r²SCAN+rVV10 run on triclinic C6H10N3O6PZn [P-1] finished: B/G = 2.16, longitudinal sound velocity = 4.08 km/s, transverse sound velocity = 2.19 km/s, average sound velocity = 2.44 km/s, Debye temp. = 346 K, minimal lattice thermal conductivity (k_min) = 1.1 W/mK
r²SCAN run on trigonal Cs2SeO3 [P-3m1] finished: B/G = 3.02, longitudinal sound velocity = 2.73 km/s, transverse sound velocity = 1.31 km/s, average sound velocity = 1.47 km/s, Debye temp. = 150 K, minimal lattice thermal conductivity (k_min) = 0.35 W/mK
r²SCAN+U run on triclinic ZnVO3 [P-1] finished: B/G = 2.17, longitudinal sound velocity = 5.53 km/s, transverse sound velocity = 2.95 km/s, average sound velocity = 3.30 km/s, Debye temp. = 451 K, minimal lattice thermal conductivity (k_min) = 1.3 W/mK
r²SCAN run on hexagonal Ca2RuAl3 [P63/mmc] (remark: metallic, and in good metals electrons carry most of the heat) finished: B/G = 1.53, longitudinal sound velocity = 6.17 km/s, transverse sound velocity = 3.65 km/s, average sound velocity = 4.04 km/s, Debye temp. = 445 K, minimal lattice thermal conductivity (k_min) = 1.0 W/mK
r²SCAN run on marcasite-type OsTe2 finished: B/G = 1.52, longitudinal sound velocity = 4.79 km/s, transverse sound velocity = 2.84 km/s, average sound velocity = 3.14 km/s, Debye temp. = 328 K, minimal lattice thermal conductivity (k_min) = 0.72 W/mK
r²SCAN run on monoclinic Co5Pt2 [C2/m] (remark: metallic, and in good metals electrons carry most of the heat) finished: B/G = 2.64, longitudinal sound velocity = 4.98 km/s, transverse sound velocity = 2.50 km/s, average sound velocity = 2.80 km/s, Debye temp. = 362 K, minimal lattice thermal conductivity (k_min) = 1.0 W/mK
r²SCAN run on Ca2HfO4 [Pbca] finished: B/G = 2.03, longitudinal sound velocity = 6.38 km/s, transverse sound velocity = 3.48 km/s, average sound velocity = 3.88 km/s, Debye temp. = 482 K, minimal lattice thermal conductivity (k_min) = 1.3 W/mK
r²SCAN+U run on triclinic Ca4Mg3FeSi8O24 [P1] finished: B/G = 1.70, longitudinal sound velocity = 7.82 km/s, transverse sound velocity = 4.49 km/s, average sound velocity = 4.99 km/s, Debye temp. = 666 K, minimal lattice thermal conductivity (k_min) = 1.9 W/mK